Computed values

TaRhCu2 [I4/mmm]; PET-MAD-S 1.6 (machine-learned potential); lowest zone-centre optic mode frequency (negative when imaginary): 135.3 cm-1
Zr2PdH2 [I4/mmm]; DFT (r2SCAN); lowest zone-centre optic mode frequency (negative when imaginary): 125.8 cm-1
Al₂CuISe₃ [Cm, #8]; DFT-LDA; lowest zone-centre optic mode frequency (negative when imaginary): 39.56 cm-1
orthorhombic ruthenium diboride, -1% biaxial strain in the (100) plane; hybrid DFT (HSE06); lowest zone-centre optic mode frequency (negative when imaginary): 150.1 cm-1
Ir₇PdSi₄ [I4̄2m, #121]; PET-OMat-S (machine-learned potential); lowest zone-centre optic mode frequency (negative when imaginary): 80.43 cm-1
Li2AlRhO4 [P2/m]; DFT (r2SCAN); lowest zone-centre optic mode frequency (negative when imaginary): 165.2 cm-1; average ε∞: 4.348; directionally averaged long-wavelength refractive index: 2.085
AuIrTe₂ [R3̄m, #166]; DFT-LDA; lowest zone-centre optic mode frequency (negative when imaginary): 48.83 cm-1
Fe₆PbSi [P4/mmm, #123]; PET-OMat-S (machine-learned potential); lowest zone-centre optic mode frequency (negative when imaginary): 80.19 cm-1